TiN(100) (clean surface), reaction Ru(tmm)(CO)3 → Ru(tmm)(CO)2* + CO* (Ru(tmm)(CO)3 = tricarbonyl(trimethylenemethane)ruthenium) at a full inhibitor layer of butylsilane (bound by SiH3(nBu) → SiC4H11* + ½ H2; 5.6 per nm²), less one molecule per cell,, 1.78 nm² of surface per supercell / r2SCAN+rVV10 (remark: an unconfirmed saddle) / length of the reacting Ru–C bond in the transition-state structure 3.07 Å / length of the reacting C–Ti bond in the transition-state structure 7.07 Å
amorphous SiO2 with 4.1 OH per nm², reaction O-H* + MoO2Cl2 → O-MoO2Cl* + HCl at a full inhibitor layer of phenol (bound by phenol + OH* → C6H5O* + H2O; 4.1 per nm²), less one molecule per cell,, 1.45 nm² cell, gas at 10 Pa / transition-state theory on r2SCAN+rVV10 (remark: not checked against measurements; one patch of a glass that a learned potential made; the slab has a lower form; with estimated vibrations) / log10 of the net rate per site in s⁻¹ at 250 °C, for this reaction in the absence of competing ones -9.8 / log10 of the net rate per site in s⁻¹ at 400 °C, for this reaction in the absence of competing ones -7.9 / log10 of the net rate per site in s⁻¹ at 550 °C, for this reaction in the absence of competing ones -6.5
native cobalt oxide, modelled as wurtzite CoO(0001) with 5.7 bridging OH/nm², inhibitor layer of ethanol (bound by EtOH + OH* → C2H5O* + H2O), 1.40 nm² of surface per supercell / rev-vdW-DF2//r2SCAN+rVV10 (remark: r2SCAN+rVV10 missed its lab check on layers' densities and losses; this method nearly closes the oxide's gap) / mean reaction energy of the molecules added between 0 and 0.7 per nm² -0.11 eV
clean Ru(0001), reaction Al(iBu)3 → Al(iBu)2* + iBu* (Al(iBu)3 = triisobutylaluminium) at a full inhibitor layer of butanethiol (bound by BuSH → C4H9S* + ½ H2; 5.7 per nm²), 1.57 nm² of surface per supercell / rev-vdW-DF2//r2SCAN+rVV10 (remark: not checked against measurements; a surface atom is drawn up, over an unknown barrier; the top may be a constrained point on the way into the layer) / transition-state level, with the zero of energy at the separated reactants 6.93 eV
clean Pt(111), reaction Ru(EtCp)(NC4H4) → Ru(EtCp)* + NC4H4* (Ru(EtCp)(NC4H4) = (ethylcyclopentadienyl)(pyrrolyl)ruthenium), 1.07 nm² of surface per supercell / optB88-vdW//r2SCAN+rVV10 (remark: not checked against measurements; its electronic state is in doubt) / annealed-surface reaction energy, separated reactants to adsorbed products -2.44 eV
clean W(110), reaction C4H7O* + H2O → C4H8O + OH* at a full inhibitor layer of butanoic acid (bound by nPrCOOH → C4H7O* + O* + ½ H2; 4.0 per nm²), 1.48 nm² slab cell, gas phase at 10 Pa / transition-state theory on optB88-vdW//r2SCAN+rVV10 (remark: r2SCAN+rVV10 missed its lab check on layers' densities and losses) / activation energy for reaction out of the adsorbed state from the Arrhenius equation at 250 °C 0.38 eV / decadic logarithm of the rate coefficient in s⁻¹ for reaction out of the adsorbed state at 250 °C 8.2 / log10(k_−1/s⁻¹) for the reverse step at 250 °C 3.1 / −kB d ln k_des/d(1/T) of the gaseous product at 250 °C 1.81 eV / log10 k_des (k_des in s⁻¹) for the gaseous product at 250 °C 1.4 / log10 of the reaction probability per surface collision at 250 °C -6.5
a-HfO2 slab with 6.7 surface OH per nm², reaction O-[C3H9Si]* + ZrCp(NMe2)3 → O-Zr(C5H5)(NMe2)2* + [C3H9Si]NMe2 (ZrCp(NMe2)3 = (cyclopentadienyl)tris(dimethylamido)zirconium) at a full inhibitor layer of (dimethylamino)trimethylsilane (bound by SiMe3(NMe2) + H* → SiC3H9* + C2H7N; 2.5 per nm²), 1.19 nm² slab cell, gas phase at 10 Pa / transition-state theory on ωB97M-V//r2SCAN+rVV10 (remark: not checked against measurements; a higher saddle may lie on the way; from a constrained structure, not a true saddle; one patch of a glass that a learned potential made; with estimated vibrations) / decadic logarithm of the rate coefficient in s⁻¹ for reaction out of the adsorbed state at 250 °C -16.7
Si(100)-(2×1), with one NH2 and one H on each dimer, and every NH2 on the same side of the row, Mo(CO)6 adsorbed, 1.18 nm² cell, gas at 10 Pa / transition-state theory on rev-vdW-DF2//r2SCAN+rVV10 (remark: not checked against measurements) / log10 of the equilibrium fractional coverage of the molecular (non-dissociated) precursor state at 250 °C, ignoring its reactions -10.0
a-Al2O3 slab with 7.2 surface OH per nm², bis(acetylacetonato)dioxomolybdenum adsorbed on a full inhibitor layer of acetylacetone (enol) (bound by Hacac + OH* → C5H7O2* + H2O; 3.6 per nm²), 1.11 nm² of surface per supercell / rev-vdW-DF2//r2SCAN+rVV10 (remark: not checked against measurements; crowded by its periodic images; one patch of a glass that a learned potential made; the slab has a lower form) / E_ads of the molecule (negative = bound) -0.71 eV
clean Cu(111), reaction Hf(MeCp)2Me2 → Hf(MeCp)2Me* + Me* (Hf(MeCp)2Me2 = dimethylbis(methylcyclopentadienyl)hafnium) at a full inhibitor layer of butanethiol (bound by BuSH → C4H9S* + ½ H2; 6.1 per nm²), less one molecule per cell,, 1.48 nm² slab cell, gas phase at 10 Pa / transition-state theory on optB88-vdW//r2SCAN+rVV10 (remark: not checked against measurements; a higher saddle may lie on the way; a product has no bond to the surface, and might desorb; a surface atom is drawn up, over an unknown barrier; from a constrained structure, not a true saddle; its electronic state is in doubt; the inhibitors move aside, over an unknown barrier; the product can fall back, so it assumes a further step that takes 1 s; with estimated vibrations) / log10 of the net rate per site in s⁻¹ at 150 °C, for this reaction in the absence of competing ones -29.2 / log10 of the net rate per site in s⁻¹ at 250 °C, for this reaction in the absence of competing ones -25.3 / log10 of the net rate per site in s⁻¹ at 350 °C, for this reaction in the absence of competing ones -23.5
clean C54-TiSi2(001), reaction C4H9S* → C4H8 + SH* at a full inhibitor layer of butanethiol (bound by BuSH → C4H9S* + H*; 5.1 per nm²), 1.57 nm² of surface per supercell / optB88-vdW//r2SCAN+rVV10 (remark: r2SCAN+rVV10 missed its lab check on layers' densities and losses; the slab has a lower form) / Ea 1.63 eV / ΔE_rxn to the adsorbed products 0.98 eV / reaction energy ΔE, products fully separated 1.64 eV / energy required to desorb the gaseous product 0.66 eV
amorphous Si3N4 film surface with NH2 and NH site densities of 4.3 and 4.3 nm⁻², respectively, reaction Mo(C6H6)2 → Mo(C6H6)* + C6H6 at a full inhibitor layer of acetylacetone (enol) (bound by Hacac + NH2* → C5H7O2* + NH3; 3.4 per nm²), less one molecule per cell,, 1.16 nm² slab cell, gas phase at 10 Pa / transition-state theory on HSE06-D3(BJ)//r2SCAN+rVV10 (remark: not checked against measurements; an unconfirmed saddle; an upper limit; its edge-sharing tetrahedra may be unusually reactive; one patch of a glass that a learned potential made; the slab has a lower form; with estimated vibrations) / decadic logarithm of the rate coefficient in s⁻¹ for reaction out of the adsorbed state at 250 °C -15.2